First-principles data

PBE0-D3(BJ) gives the gas-phase reaction Ru(mmp)3 → Ru(mmp)2 + mmp (mmp: 1-methoxy-2-methyl-2-propoxo) (remark: not checked against measurements) a bond dissociation energy at 298 K (as an enthalpy) of 268.7 kJ mol⁻¹ and a reaction entropy at 298 K and 1 bar of 236 J/(mol K).
ωB97M(2)//PBE0-D3(BJ) predicts that the gas-phase reaction Zr(NMe2)3(NiPr2) → Zr(NMe2)3 + NiPr2 (remark: not checked against measurements) has a bond dissociation energy at 298 K (as an enthalpy) of 375.3 kJ mol⁻¹.
CCSD(T)//PBE0-D3(BJ) predicts that the gas-phase reaction NbCl4(NMe2) → NbCl4 + NMe2 (remark: not checked against measurements) has a bond dissociation energy at 298 K (as an enthalpy) of 254.6 kJ mol⁻¹.
r²SCAN-D4//PBE0-D3(BJ) predicts that the gas-phase reaction Ga(NEt2)3 → Ga(NEt2)2 + NEt2 (remark: not checked against measurements) has a bond dissociation energy at 298 K (as an enthalpy) of 272.2 kJ mol⁻¹.
ωB97M(2)//PBE0-D3(BJ) gives the gas-phase reaction Cu(hfac)(PMe3) → Cu(hfac) + PMe3 (hfac: hexafluoroacetylacetonato) (remark: this method missed its lab check) a bond dissociation energy at 298 K (as an enthalpy) of 207.9 kJ mol⁻¹.
CCSD(T)//PBE0-D3(BJ) predicts that the gas-phase reaction MoO2(Me-amd)2 → MoO2(Me-amd) + Me-amd (Me-amd: N,N'-dimethylacetamidinato) (remark: not checked against measurements; the program warned about an electronic state) has a bond dissociation energy at 298 K (as an enthalpy) of 310.7 kJ mol⁻¹.
ωB97M(2)//PBE0-D3(BJ) predicts that the gas-phase reaction HfMeCl3 → HfMeCl2 + Cl (remark: not checked against measurements) has a bond dissociation energy at 298 K (as an enthalpy) of 522.5 kJ mol⁻¹.
ωB97M(2)//PBE0-D3(BJ) predicts that the gas-phase reaction Se(iBu)Cl → SeCl + iBu has a bond dissociation energy at 298 K (as an enthalpy) of 268.5 kJ mol⁻¹.
ωB97M-V//PBE0-D3(BJ) gives the gas-phase reaction ReO3(OH) → ReO3 + OH (remark: not checked against measurements) a bond dissociation energy at 298 K (as an enthalpy) of 431.6 kJ mol⁻¹, a ΔG<sub>r</sub> at 298 K and 1 bar of 386 kJ mol⁻¹, a ΔG<sub>r</sub> at 500 K and 1 bar of 356 kJ mol⁻¹ and a ΔG<sub>r</sub> at 700 K and 1 bar of 326 kJ mol⁻¹.
PBE0-D3(BJ) gives the gas-phase reaction Rh(C5Me5)(cod) → Rh(C5Me5) + cod (cod: 1,5-cyclooctadiene) (remark: not checked against measurements) a bond dissociation energy at 298 K (as an enthalpy) of 373.3 kJ mol⁻¹ and a reaction entropy at 298 K and 1 bar of 218 J/(mol K).
PBE0-D3(BJ) predicts that the gas-phase reaction W(OEt)5 → W(OEt)4 + OEt (remark: not checked against measurements) has a bond dissociation energy at 298 K (as an enthalpy) of 311.2 kJ mol⁻¹ and a reaction entropy at 298 K and 1 bar of 199 J/(mol K).
ωB97M(2)//PBE0-D3(BJ) gives the gas-phase reaction RuCl3 → RuCl2 + Cl (remark: not checked against measurements; spin-orbit coupling is treated only roughly) a bond dissociation energy at 298 K (as an enthalpy) of 240.1 kJ mol⁻¹.
ωB97M-V//PBE0-D3(BJ) gives the gas-phase reaction MnI(CO)5 → MnI(CO)4 + CO (remark: this method missed its lab check) a bond dissociation energy at 298 K (as an enthalpy) of 120.4 kJ mol⁻¹, a ΔG<sub>r</sub> at 298 K and 1 bar of 70 kJ mol⁻¹, a ΔG<sub>r</sub> at 500 K and 1 bar of 35 kJ mol⁻¹ and a ΔG<sub>r</sub> at 700 K and 1 bar of 1 kJ mol⁻¹.
r²SCAN-D4//PBE0-D3(BJ) gives the gas-phase reaction GaBr → Ga + Br (remark: not checked against measurements) a bond dissociation energy at 298 K (as an enthalpy) of 408.5 kJ mol⁻¹.
ωB97M(2)//PBE0-D3(BJ) gives the gas-phase reaction HfF4(OMe2) → HfF4 + Me2O (remark: not checked against measurements) a bond dissociation energy at 298 K (as an enthalpy) of 90.5 kJ mol⁻¹.
ωB97M-V//PBE0-D3(BJ) predicts that the gas-phase reaction ZnMe(NHtBu) → ZnMe + NHtBu (remark: not checked against measurements) has a bond dissociation energy at 298 K (as an enthalpy) of 327.9 kJ mol⁻¹, a ΔG<sub>r</sub> at 298 K and 1 bar of 281 kJ mol⁻¹, a ΔG<sub>r</sub> at 500 K and 1 bar of 246 kJ mol⁻¹ and a ΔG<sub>r</sub> at 700 K and 1 bar of 211 kJ mol⁻¹.
PBE0-D3(BJ) gives the gas-phase reaction GaCl2(Me-amd) → GaCl(Me-amd) + Cl (Me-amd: N,N'-dimethylacetamidinato) (remark: not checked against measurements) a bond dissociation energy at 298 K (as an enthalpy) of 433.8 kJ mol⁻¹ and a reaction entropy at 298 K and 1 bar of 134 J/(mol K).
r²SCAN-D4//PBE0-D3(BJ) gives the gas-phase reaction GaH3(C2H4) → GaH3 + C2H4 (remark: this method missed its lab check; a ligand is only loosely held) a bond dissociation energy at 298 K (as an enthalpy) of 42.8 kJ mol⁻¹.
ωB97M-V//PBE0-D3(BJ) predicts that the gas-phase reaction InCl3(NH2Me) → InCl3 + MeNH2 (remark: this method missed its lab check) has a bond dissociation energy at 298 K (as an enthalpy) of 135.8 kJ mol⁻¹, a ΔG<sub>r</sub> at 298 K and 1 bar of 92 kJ mol⁻¹, a ΔG<sub>r</sub> at 500 K and 1 bar of 60 kJ mol⁻¹ and a ΔG<sub>r</sub> at 700 K and 1 bar of 28 kJ mol⁻¹.
r²SCAN-D4//PBE0-D3(BJ) gives the gas-phase reaction CF3I → CF2I + F a bond dissociation energy at 298 K (as an enthalpy) of 484.0 kJ mol⁻¹.
r²SCAN-D4//PBE0-D3(BJ) predicts that the gas-phase reaction Zr(MeCp)(OtBu)3 → Zr(MeCp)(OtBu)2 + OtBu (remark: not checked against measurements) has a bond dissociation energy at 298 K (as an enthalpy) of 432.8 kJ mol⁻¹.
r²SCAN-D4//PBE0-D3(BJ) gives the gas-phase reaction NbF4(SH) → NbF4 + SH (remark: not checked against measurements) a bond dissociation energy at 298 K (as an enthalpy) of 288.2 kJ mol⁻¹.
ωB97M-V//PBE0-D3(BJ) gives the gas-phase reaction Co(MeCp)(cod) → Co(cod) + MeCp (cod: 1,5-cyclooctadiene) (remark: not checked against measurements; unsure, as CCSD(T) disagrees; spin-contaminated) a bond dissociation energy at 298 K (as an enthalpy) of 376.4 kJ mol⁻¹, a ΔG<sub>r</sub> at 298 K and 1 bar of 310 kJ mol⁻¹, a ΔG<sub>r</sub> at 500 K and 1 bar of 264 kJ mol⁻¹ and a ΔG<sub>r</sub> at 700 K and 1 bar of 219 kJ mol⁻¹.
ωB97M(2)//PBE0-D3(BJ) predicts that the gas-phase reaction TeH → Te + H (remark: spin-orbit coupling is treated only roughly) has a bond dissociation energy at 298 K (as an enthalpy) of 274.5 kJ mol⁻¹.